First-principles data

β-Si3N4, K replacing Si (K(Si)), q = -3, K relaxed off-site to a vacancy–interstitial-like geometry, no electron–phonon scattering, defect density 1e20 cm⁻³ / HSE06 (partly with r2SCAN force constants) + T-matrix and Boltzmann transport (remark: the same calculation in r2SCAN missed its lab check on dopants that give free carriers; the defect's scattering is probably a little low; this method makes the pure crystal's conductivity far too high; rough, as a distortion around the defect is nearly unstable) / mean phonon-defect scattering rate τ⁻¹ at 2 THz from the force-constant perturbation V_K alone: 1.3 ns⁻¹ / mean phonon-defect scattering rate τ⁻¹ at 3 THz from the force-constant perturbation V_K alone: 29 ns⁻¹ / mean phonon-defect scattering rate τ⁻¹ at 4 THz from the force-constant perturbation V_K alone: 40 ns⁻¹ / mean phonon-defect scattering rate τ⁻¹ at 6 THz from the force-constant perturbation V_K alone: 190 ns⁻¹ / mean phonon-defect scattering rate τ⁻¹ at 8 THz from the force-constant perturbation V_K alone: 240 ns⁻¹ / mean phonon-defect scattering rate τ⁻¹ at 12 THz from the force-constant perturbation V_K alone: 210 ns⁻¹
first transition state in the aqueous cleavage of the Si-Si bond of Si(OH)3-Si(OH)3 (a cluster model of silicon) by F⁻, 3 further explicit waters, etchant at 1 mol/L, associative path; at this point: Si-F forms / B3LYP-D4/C-PCM / r(Si–Si_leaving): 2.327 angstrom / imag. freq. (abs. value): 105 cm^-1 / length of the partially formed Si-F bond: 2.149 angstrom / angle of the bond being formed to the leaving-group bond: 76 degrees
amorphous In-Ga oxide (In:Ga = 2:1), O atom (bonded to 1 In and 2 Ga; 2.76 Å from the defect) at an O vacancy (charge +2; the missing O was bonded to 2 In and 1 Ga; nearest metals Ga at 2.0 Å, In at 2.3 Å, In at 2.5 Å, Ga at 2.7 Å and In at 3.0 Å) / HSE06 on r2SCAN geometries (remark: such values missed their lab check; a learned potential made the glass) / ¹⁷O C_Q: -4.14 MHz
3C-GaP, In replacing Ga (In(Ga)), charge 0, atom: P with 3 Ga at 2.35 Å and 1 In at 2.50 Å, 2.5 Å from the defect / r2SCAN ΔSCF (remark: such values missed their lab check, which had only other elements; one k-point can split like atoms by about 0.3 eV) / P 2p core-level shift relative to the perfect crystal: -0.11 eV / initial-state contribution to the P 2p core-level shift relative to the perfect crystal: -0.10 eV / ΔE_B(P 2p) due to final-state effects (vs. the pristine host): -0.01 eV
amorphous In-Zn oxide (In:Zn = 5:1), In atom (bonded to 5 O; 3.71 Å from the defect) at an O vacancy (charge +2; the missing O was bonded to 3 In and 1 Zn; nearest metals Zn at 2.1 Å, In at 2.4 Å, In at 2.5 Å, In at 2.6 Å and In at 3.1 Å) / r2SCAN (remark: such values missed their lab check, which had only other elements; a learned potential made the glass) / indium-115 quadrupolar coupling C_Q: 205 MHz / EFG asymmetry parameter η: 0.27
reaction Al(CH3)3* → Al(CH3)2* + CH3* on Al/Ni-terminated NiAl(110) precovered with 3.0 Me-amd per nm², 1.64 nm² cell, Me-amd: N,N'-dimethylacetamidinate / r2SCAN+rVV10//rev-vdW-DF2 (remark: the same calculation in rev-vdW-DF2 missed its lab check on clean surfaces' barriers; the saddle has no imaginary mode on a rigid slab) / activation energy from the adsorbed reactant: 0.76 eV / E_a,rev (from separately adsorbed products): 1.23 eV / apparent activation energy relative to the gas-phase reactant: 0.25 eV
adsorbed SiCl4 on the Si-terminated (10-12) surface of NbSi2 at a preadsorbed Si coverage of 13.7 atoms nm⁻², supercell area of 1.53 nm² / optB88-vdW//rev-vdW-DF2 (remark: the same calculation in rev-vdW-DF2 missed its lab check on clean surfaces; the layer has a lower arrangement that the search missed) / adsorption energy, with more negative values meaning stronger binding: -0.58 eV / adsorption energy penalty vs. the clean surface (positive = weaker binding): -0.07 eV
the aqueous equilibrium [Ga(H2O)6]³⁺ + C7H5N2⁻ ⇌ [Ga(C7H6N2)(OH)(H2O)4]²⁺ + H2O, ligand, in any protonation state: benzimidazole / r2SCAN-D4/SMD//B3LYP-D4 with no outer waters (remark: the same calculation in ωB97M-V/SMD missed its lab check; the method's mean absolute error on like measurements is 10.1 log units) / common logarithm of the equilibrium binding constant at 25 °C: 23.6
amorphous In-Ga-Zn oxide (In:Ga:Zn = 3:2:1), O atom (bonded to 2 In and 2 Zn; 3.52 Å from the defect) at an O vacancy (charge 0; the missing O was bonded to 1 In, 2 Ga and 1 Zn; nearest metals Ga at 1.8 Å, In at 1.8 Å, Zn at 2.5 Å, Ga at 2.5 Å and Ga at 3.5 Å) / HSE06 on r2SCAN geometries (remark: such values missed their lab check; a learned potential made the glass) / ¹⁷O C_Q: 3.27 MHz
bixbyite In2O3 [Ia-3], Ti–O defect pair (Ti(In)–O(i)), charge +2, spin 1/2, on the In site with 6 O at a mean 2.19 Å, about C1 symmetry, nucleus: Ti with 7 O at 1.91 to 2.13 Å, part of the defect, 2.13 Å from the atom with the most spin / PBEsol on HSE06 geometries (remark: transition-metal guests' couplings missed their lab check) / isotropic part of the ⁴⁷Ti hyperfine tensor: 0.92 MHz / dipolar hyperfine constant T for ⁴⁷Ti (A∥ = a_iso + 2T): 0.24 MHz
amorphous indium gallium zinc oxide with an atomic ratio of In:Ga:Zn = 2:3:1, Ga atom (bonded to 4 O at 1.81 to 1.91 Å), sample 4, generated by quenching, no defect introduced / r2SCAN with semicore states (remark: such values missed their lab check; a learned potential made the glass; the sign means little, as η is near 1) / ⁷¹Ga quadrupole coupling constant (C_Q): 16.9 MHz
alpha-Al2O3, Au replacing Al (Au(Al)), N↑ − N↓ equivalent to 1 μB at q = +1 and 2 μB at q = 0 / HSE06 (remark: from an extrapolated curve; such barriers missed their lab check, and real ones can be far lower) / classical hole capture barrier at charge 0 from the configuration coordinate diagram: 0.29 eV
rutile TiO2 [P42/mnm], Tc on Ti's site, net spin 2 μB at charge +1 and 3 μB at charge 0 / r2SCAN (remark: depends on the cell's size; the host also self-traps holes; such energies were too low in their lab check) / vertical transition energy for radiative hole capture, initial charge state 0: 0.28 eV / E_opt (vertical), hole photoionization to the valence band from charge +1: 1.71 eV
gaseous BaH2, name: barium dihydride / binary-encounter-Bethe (BEB) theory on G0W0 levels//ωB97X-D3(BJ) (remark: not checked against measurements; too low, as an outer core shell is left out) / total ionization cross section at an incident electron energy of 50 eV: 8.11 Å² / total ionization cross section at an incident electron energy of 70 eV: 7.27 Å² / total ionization cross section at an incident electron energy of 100 eV: 6.17 Å² / total ionization cross section at an incident electron energy of 200 eV: 4.06 Å² / total ionization cross section at an incident electron energy of 500 eV: 2.08 Å² / total ionization cross section at an incident electron energy of 1000 eV: 1.19 Å²
amorphous Si2N2O with NH2, OH and NH surface densities of 1.7, 3.4 and 3.4 nm⁻², respectively, etch step (*N)(*O)2Si(NH2) + HF(g) + HF(g) → (*O)2SiF(NH2) + *NH + HF(g) (HF breaking the Si-N back bond, with a second HF as the proton's relay), reacting Si: initial d(Si-O) = 1.63, 1.64 Å, d(Si-N) = 1.71, 1.72 Å, 1.72 Å bond broken, 1.18 nm² supercell / RPBE//r2SCAN+rVV10 (remark: not checked against measurements; one patch of a glass that a learned potential made; one site of one small amorphous model; the surface is metastable, as it has a lower form) / total adsorption energy of the two co-adsorbed reactants (negative for exothermic adsorption): -1.02 eV / net energy change from separated reactants to separated products at the best site located: -0.09 eV
pristine W(110), surface W atom (bonded to H and 10 W; level with the adsorbate-free surface's top heavy atom) beside intact adsorbed Ta(NMe2)5, adsorbed at a surface density of 0.88 × 10¹⁴ per cm² / r2SCAN+rVV10 (remark: partly dissociated, with a bond stretched by over 18%; at best metastable, as a reacted form is lower) / d(W–H): 2.21 angstrom / d_min(W–W): 2.67 angstrom / W-W bond length (max): 3.19 angstrom
AlN (P63mc) with Te on 6.25% of the N sites (3.0×10²¹ cm⁻³), periodic array of neutral dopants, at the undoped r2SCAN lattice, no spin-orbit coupling / r2SCAN (remark: not checked against measurements; the structure may be peculiar to so small a cell; the conduction band edge is ill-defined) / doping-induced shift of the lowest level of the split conduction band edge (minority spin): -0.799 eV / spectral weight of the lowest level of the split conduction band edge (minority spin): 40 % / doping-induced shift of the second-lowest level of the split conduction band edge (minority spin): 0.625 eV / 2nd-lowest E_c sublevel spectral weight (minority spin): 40 %
low-density non-crystalline InGaZnO4 (mass density 5.53 g/cm³), O atom (bonded to 1 In and 2 Ga; 3.82 Å from the defect) at two interstitial H from a split H2 (charge 0; as one H on metal and a hydroxyl; the metals nearest to either H are Zn at 1.7 Å, Zn at 1.7 Å, Zn at 2.3 Å, Ga at 2.4 Å and Ga at 2.6 Å) / HSE06 on r2SCAN geometries (remark: such values missed their lab check; a learned potential made the glass) / ¹⁷O C_Q: 5.71 MHz
HfZrO4 [Pc], Si–Si defect pair (Si(Hf)–Si(Hf)), polar orthorhombic phase, alternating Hf/Zr (001) layers, charge state +1, S = 1/2, approximately C1 symmetry / HSE06 (remark: a lower, rearranged state exists) / total hafnium spin population: 0.00 electrons / total oxygen spin population: 1.03 electrons / total silicon spin population: -0.02 electrons / total zirconium spin population: -0.01 electrons
interstitial H in amorphous In-Hf oxide (In:Hf = 5:1), 155-atom sample no. 6, Fermi level at the conduction band minimum, against ½H2 / r2SCAN (remark: a learned potential made the glass; the activation energy is too high, to judge by measurements on In-Ga-Zn oxides) / ΔE_f(min) + ΔE_m(long-range) for charge state +1: 0.16 eV
non-crystalline In-Ga oxide of metal composition In:Ga = 3:1, Ga atom (bonded to 5 O at 1.88 to 2.04 Å), sample 8, generated by quenching, no defect introduced / r2SCAN with semicore states (remark: such values missed their lab check; a learned potential made the glass) / ⁷¹Ga quadrupole coupling constant (C_Q): 20.0 MHz
gaseous TeMe(NiPr2), name: (diisopropylamido)(methyl)tellurium / binary-encounter-Bethe (BEB) theory on Hartree-Fock orbitals with an ωB97M-V threshold (remark: this method missed its lab check) / maximum total electron-impact ionization cross section: 26.1 Å²
phosphosilicate glass with one P to eight Si (modelled as Si32P4O74), reaction P-O + H2S → P-SH + H-O of one molecule with one P-O bond, at one 1.55 Å bond picked as typical, with the attacked P bonded to 4 O, and the leaving O to 1 P and 1 Si at an angle of 152° to the bond / r2SCAN+rVV10 (remark: this method missed its lab check on reaction energies; the glass is a bond-switching model) / energy change on reaction, starting from the free gas and the gas-free glass (negative when favoured): 0.71 eV
Ta [Im-3m], randomly distributed substitutional Ag on Ta sites, c = 6.0/100 per lattice site, no phonons, direction-averaged / r2SCAN + Kubo-Greenwood on PBEsol geometries / residual resistivity ρ_0: 29.4 μΩ cm / ratio of residual resistivity ρ_0 to defect content: 4.9 μΩ cm per % of sites